Relaxed structures from a DFT study of Al substituting for Si at the coincidence interface of tetragonal MoSi2(110) with Ru(0001)

They can include metastable forms and reference structures, such as a clean host or a free molecule. Learned potentials proposed many of the starting structures, and made any amorphous part.

A slab (AlMo42Ru76Si83), relaxed in r2SCAN with the first 40 atoms held:
202
Lattice="11.2827 3.9183 0 2.2264 11.755 0 0 0 32.8" pbc="T T F"
Ru 11.174 4.045 12.641
Ru 4.517 6.763 12.632
Ru 7.718 11.385 12.621
Ru 8.414 4.146 12.697
Ru 5.794 4.339 12.726
Ru 3.049 4.601 12.699
Ru 10.044 6.391 12.733
Ru 10.327 11.201 12.713
Ru 9.198 13.716 12.724
Ru 4.152 2.087 12.823
Ru 1.459 2.294 12.751
Ru 1.868 7.049 12.75
Ru 11.603 8.72 12.773
Ru 8.821 8.961 12.766
Ru 7.291 6.722 12.864
Ru 6.128 9.218 12.923
Ru 3.401 9.275 12.852
Ru 4.854 11.588 12.882
Ru 11.992 13.379 12.906
Si 9.343 4.796 14.847
Si 4.746 4.825 14.857
Si 2.537 6.048 14.893
Si 11.501 6.079 14.883
Si 4.74 10 14.894
Si 9.266 10.03 14.899
Si 9.257 12.56 14.854
Si 2.491 0.957 14.975
Mo 2.497 3.477 15.039
Mo 4.809 7.426 15.013
Si 2.464 8.647 14.961
Si 7.117 8.63 14.982
Mo 2.495 11.251 15.018
Mo 6.958 11.342 15.02
Mo 11.532 11.267 15.026
Si 4.84 2.19 15.078
Mo 7.038 3.479 15.077
Si 7.064 5.976 15.079
Mo 9.29 7.379 15.06
Si 11.446 14.008 15.076
Si 11.501 8.676 15.174
Al 6.193 10.703 4.642
Ru 1.37 0.732 6.503
Ru 5.64 2.795 6.511
Ru 2.904 3 6.507
Ru 9.916 4.857 6.515
Ru 7.194 5.082 6.506
Ru 4.446 5.264 6.514
Ru 1.713 5.475 6.501
Ru 11.46 7.124 6.503
Ru 8.705 7.326 6.512
Ru 5.986 7.537 6.504
Ru 3.257 7.742 6.514
Ru 10.265 9.604 6.51
Ru 7.585 9.771 6.481
Ru 4.72 9.972 6.469
Ru 2.051 10.229 6.513
Ru 11.795 11.874 6.503
Ru 9.082 12.079 6.511
Ru 6.341 12.352 6.485
Ru 10.599 14.335 6.505
Ru 1.474 2.314 8.538
Ru 11.226 3.958 8.537
Ru 8.477 4.164 8.545
Ru 5.775 4.371 8.538
Ru 3.002 4.577 8.526
Ru 10.029 6.453 8.528
Ru 7.292 6.654 8.547
Ru 4.567 6.854 8.533
Ru 1.823 7.056 8.539
Ru 11.572 8.707 8.525
Ru 6.091 9.121 8.54
Ru 10.393 11.173 8.526
Ru 7.633 11.385 8.537
Ru 4.908 11.584 8.536
Ru 11.919 13.451 8.542
Ru 9.185 13.671 8.541
Ru 4.209 2.114 8.558
Ru 8.845 8.906 8.557
Ru 3.359 9.333 8.552
Ru 1.385 0.716 10.644
Ru 2.897 3.002 10.632
Ru 9.895 4.87 10.58
Ru 4.45 5.241 10.57
Ru 8.719 7.339 10.648
Ru 3.259 7.768 10.639
Ru 7.501 9.791 10.642
Ru 11.799 11.871 10.639
Ru 9.087 12.091 10.572
Ru 5.613 2.782 10.664
Ru 7.179 5.116 10.667
Ru 1.713 5.489 10.665
Ru 11.459 7.129 10.672
Ru 5.986 7.554 10.666
Ru 10.259 9.594 10.676
Ru 4.79 10.016 10.65
Ru 2.06 10.215 10.678
Ru 6.322 12.277 10.66
Ru 10.644 14.311 10.664
Si 3.641 4.12 17.244
Si 8.167 4.116 17.249
Si 3.655 6.745 17.222
Si 5.895 8.041 17.249
Mo 3.637 9.338 17.248
Si 5.88 10.654 17.23
Si 10.405 10.655 17.246
Si 3.611 11.945 17.232
Si 12.65 11.95 17.248
Si 8.122 11.956 17.227
Mo 3.637 1.513 17.255
Si 1.382 2.815 17.253
Si 5.925 2.826 17.282
Mo 1.395 5.432 17.264
Mo 5.893 5.433 17.269
Mo 10.424 5.419 17.27
Si 8.168 6.734 17.268
Si 10.382 8.026 17.301
Mo 8.139 9.358 17.254
Mo 10.394 13.243 17.261
Si 12.667 14.566 17.26
Si 4.763 2.152 19.52
Mo 2.515 3.469 19.517
Mo 7.035 3.465 19.521
Si 4.78 4.78 19.522
Si 9.302 4.777 19.515
Si 2.506 6.077 19.527
Si 7.013 6.073 19.516
Si 11.534 6.068 19.513
Mo 4.764 7.386 19.521
Mo 9.279 7.386 19.525
Si 2.518 8.697 19.511
Si 7.027 8.703 19.517
Si 11.553 8.7 19.523
Si 4.749 9.991 19.508
Si 9.26 9.996 19.523
Mo 2.497 11.299 19.518
Mo 7.01 11.306 19.513
Mo 11.531 11.3 19.521
Si 4.757 12.613 19.521
Si 9.273 12.611 19.523
Si 11.512 13.904 19.512
Mo 3.642 1.514 21.773
Si 1.396 2.816 21.781
Si 5.912 2.813 21.778
Si 3.634 4.114 21.782
Si 8.157 4.114 21.78
Mo 1.382 5.427 21.778
Mo 5.899 5.421 21.775
Mo 10.415 5.429 21.77
Si 3.646 6.737 21.784
Si 8.155 6.74 21.786
Si 5.886 8.036 21.789
Si 10.401 8.037 21.785
Mo 3.637 9.348 21.783
Mo 8.149 9.336 21.773
Si 5.894 10.656 21.776
Si 10.41 10.656 21.783
Si 8.127 11.949 21.802
Si 3.619 11.953 21.79
Si 12.654 11.955 21.784
Mo 10.4 13.263 21.768
Si 12.661 14.573 21.775
Mo 2.509 3.465 24.023
Mo 7.036 3.461 24.015
Mo 4.766 7.362 24.022
Mo 9.272 7.392 24.019
Mo 2.482 11.319 24.016
Mo 7.045 11.322 23.978
Mo 11.545 11.307 24.025
Si 4.756 2.138 24.067
Si 4.781 4.766 24.056
Si 9.298 4.786 24.05
Si 2.498 6.069 24.071
Si 7.009 6.066 24.06
Si 11.524 6.078 24.057
Si 2.541 8.712 24.071
Si 7.009 8.728 24.093
Si 11.547 8.707 24.066
Si 4.766 10.002 24.091
Si 9.248 9.992 24.069
Si 4.777 12.587 24.094
Si 9.29 12.616 24.058
Si 11.522 13.91 24.053
Mo 3.626 1.469 26.24
Mo 1.377 5.432 26.224
Mo 5.889 5.374 26.21
Mo 10.383 5.466 26.206
Mo 8.097 9.348 26.238
Mo 3.676 9.372 26.226
Mo 10.428 13.258 26.205
Si 1.384 2.827 26.28
Si 5.949 2.782 26.278
Si 3.618 4.029 26.282
Si 8.137 4.095 26.272
Si 3.677 6.738 26.293
Si 8.138 6.739 26.274
Si 5.868 7.963 26.328
Si 10.317 8.07 26.278
Si 10.419 10.679 26.278
Si 8.123 11.941 26.261
Si 3.553 11.981 26.319
Si 12.697 11.982 26.274
Si 12.689 14.616 26.293
